Calculated properties

O vacancy in the near-interface region of amorphous Al₂O₃ on a single MoS₂ layer, 1.5 Å into the amorphous Al2O3 from interface 1
functional: HISS
remark: one site in one model; one charge is only metastable; includes a wider rearrangement of the stack; a lower structure may be missing; the same calculation in HSE06 missed its lab check
+2/+1 transition energy above the valence-band top of single-layer MoS₂: 3.76 eV
+2/0 transition energy above the valence-band top of single-layer MoS₂: 3.12 eV

V_Mo near the a-HfO₂/1L-MoS₂ interface, 3.1 Å into the monolayer MoS2 from interface 2, at a site bonded to 6 S
functional: r2SCAN+rVV10
remark: one site in one model; the carrier is trapped on other atoms nearby; not converged with the cell's size; the same calculation in HSE06 missed its lab check
+1/-1 transition energy above the valence-band top of single-layer MoS₂: 0.75 eV
-1/-2 transition energy above the valence-band top of single-layer MoS₂: 1.19 eV
-2/-3 transition energy above the valence-band top of single-layer MoS₂: 1.64 eV

onefold-coordinated O atom bonded to a single Si near the interface of amorphous SiO₂ on monolayer MoS₂, 0.7 Å into the amorphous SiO2 from interface 2
functional: TASK
remark: one site in one model; one charge is only metastable; includes a wider rearrangement of the stack; the defect moves or rebonds away from this site; the same calculation in HSE06 missed its lab check
0/-1 transition energy above the valence-band top of single-layer MoS₂: -0.02 eV